DFT results

AgTa2F12 (P-1), anion: F | r2SCAN+D4 | hydrolysis reaction energy ΔE for HF generation -0.90 eV per H₂O
HfSnF6 (Fm-3m), anion: F | r2SCAN0 | hydrolysis reaction energy ΔE for HF generation 0.31 eV per H₂O